GePd2Si (space group Pmn2_1, #31), -0.75% (001) biaxial strain; r²SCAN; longest Ge bond length in the first coordination shell: 2.838 Å; out-of-plane strain normal to (001): 0.800 %